Simulation summary

We ran DFT (PBE) on Ni2RuPtSi2Ge2 (Pm) ((1,1) superlattice) and found that its mean distance from Si to its 8 nearest neighbours is 2.550 Å and its mean distance from Ge to its 8 nearest neighbours is 2.553 Å.